DFT results

rhombohedral GeSSc$_2$ (space group R-3m), (0001) facet, terminated by half a layer of S over Sc / r2SCAN / workfunction 4.66 eV
tetragonal PtRhSi$_2$Y (space group P4/nmm), (001) facet, terminated by Y over Pt / r2SCAN / workfunction 2.80 eV
hexagonal NiPt$_2$Y$_3$Zn$_3$ (space group P-62m), (0001) facet, terminated by Pt$_2$Zn$_3$ over Y$_3$Ni / r2SCAN / workfunction 4.14 eV
B2 CdPr, (111) facet, terminated by half a layer of Cd over Pr / r2SCAN / workfunction 3.05 eV
La2W2Si2C (space group C2/m), (100) surface, ending in Si over W / r2SCAN / workfunction 4.67 eV
orthorhombic Ga$_4$La$_3$Pt$_4$ (space group Immm), (011) facet, terminated by LaGa over Pt / r2SCAN / workfunction 2.91 eV
rhombohedral GaPtSc$_4$Zn$_2$ (space group R-3m), (10-11) facet, terminated by half a layer of Ga over Sc / r2SCAN / workfunction 3.59 eV
CTi$_2$Zn MAX phase, (10-11) facet, terminated by Zn over Ti and C / r2SCAN / workfunction 3.49 eV